1. protolytic cleavage of a ligand from Rh(CH2CHCH2)3 by (CH3)2NNH2 yielding Rh(CH3N(CH3)NH)(CH2CHCH2)2 and CH3CHCH2 in the gas phase: ωB97X-D3(BJ) Rh–C interatomic distance for the bond that reacts in the first reactant 2.13 Å, Mayer bond order (MBO) of the reactive Rh–C bond in the first reactant 1.77, q$_{Hirshfeld}$(Rh) in the first reactant 0.39 e, H–N interatomic distance for the bond undergoing reaction in the second reactant 1.01 Å, MBO of the reacting H–N bond in reactant 2 0.99
2. gas-phase protolysis Rh(C2H4)2Cp + CH3OH → Rh(C2H4)2(CH3O) + CpH: ωB97X-D3(BJ) Rh–C interatomic distance for the bond that reacts in the first reactant 2.20 Å, Mayer bond order (MBO) of the reactive Rh–C bond in the first reactant 1.83, q$_{Hirshfeld}$(Rh) in the first reactant 0.37 e, H–O interatomic distance for the bond undergoing reaction in the second reactant 0.96 Å, MBO of the reacting H–O bond in reactant 2 0.98
3. intermediate in the gas-phase ligand-exchange reaction Rh(CH$_{2}$CHCH$_{2}$)(CO)$_{2}$ + SiH$_{2}$Cl$_{2}$ → RhCl(CO)$_{2}$ + SiH$_{2}$ClCH$_{2}$CHCH$_{2}$, singlet spin state, its reacting bonds limited to the old rhodium–carbon and the new rhodium–chlorine: ωB97X-D3(BJ) Rh-C bond length (bond that breaks during the reaction) 2.11 Å, Mayer bond order of the Rh–C bond broken in the reaction 1.51, Si-Cl bond length (bond that breaks during the reaction) 2.74 Å, Mayer bond order of the Si–Cl bond broken in the reaction 0.18, d(Rh–Cl) for the bond formed by the reaction 2.38 Å, Rh-Cl Mayer bond order (bond formed by the reaction) 0.80